First-principles data

crystal  symmetry  case  method  result
Mg2AsI  P3m1  -2.25% biaxial strain in the (10-10) plane, other dimensions held  PET-OMat-S (machine-learned potential)  strain-induced change in total energy 8.826 meV per atom; average in-plane stress (tensile positive) -2.437 GPa
Ba2SrTi3O9  Cmmm  -1.2% uniaxial strain along [100]  rigid-ion Morse (force field)  strain-induced change in total energy 1.396 meV per atom; uniaxial normal stress (compression negative) -2.999 GPa